Cu3Au-type TiZn3; MACE-MPA-0 (machine-learned potential); Hill-averaged shear modulus GH: 62.52 GPa; modulus of elasticity (Hill average): 159.3 GPa; elastic constant C11: 167.4 GPa; elastic constant C12: 92.55 GPa; elastic constant C44: 88.12 GPa; Poisson's ratio from the Hill-averaged bulk and shear moduli: 0.274
MnNiF4 (Cmmm, orthorhombic); PET-OMat-S (machine-learned potential); Hill-averaged shear modulus GH: 34.77 GPa; modulus of elasticity (Hill average): 92.86 GPa
cubic double perovskite Cs2InSbBr6; r2SCAN; Hill-averaged shear modulus GH: 8.00 GPa; modulus of elasticity (Hill average): 20.74 GPa; elastic constant C11: 41.58 GPa; elastic constant C12: 4.68 GPa; elastic constant C44: 4.21 GPa
Zn5S4Te (I-4m2); Stillinger-Weber (force field); Hill-averaged shear modulus GH: 26.64 GPa; modulus of elasticity (Hill average): 72.61 GPa; elastic constant C11: 159.6 GPa; elastic constant C12: 62.04 GPa; elastic constant C13: 67.63 GPa; elastic constant C33: 99.37 GPa